Computed values

wurtzite GaN, v<sub>Ga</sub>-Sn<sub>Ga</sub> complex, charge +1, spin 3/2, about Cs symmetry, nucleus: Ga with 4 N at 1.93 to 1.95 Å, 3.91 Å from the atom with the most spin
functional: DFT-HSE06
remark: the ground state is unsure
⁶⁹Ga quadrupole coupling constant: 13.2 MHz
quadrupolar asymmetry parameter η<sub>Q</sub>: 0.07
Voronoi atomic spin population ρ: -0.003 electrons
l = 0 projected spin population in the atom's PAW sphere: -0.005 electrons
p-projected spin magnetization within the atom's PAW sphere: -0.010 electrons
d contribution to the site's PAW-sphere spin magnetisation: 0.010 electrons

beta-Ga<sub>2</sub>O<sub>3</sub> (C2/m), Mg<sub>Ga</sub>-Al<sub>Ga</sub> complex, charge +1, spin 1, on the Ga site with 6 O at a mean 2.00 Å and the Ga site with 6 O at a mean 2.00 Å, about C1 symmetry, nucleus: Ga with 4 O at 1.80 to 1.93 Å, 3.63 Å from the atom with the most spin
functional: DD-PBE0 on HSE06 geometries
⁶⁹Ga quadrupole coupling constant: 34.5 MHz
Voronoi atomic spin population ρ: -0.005 electrons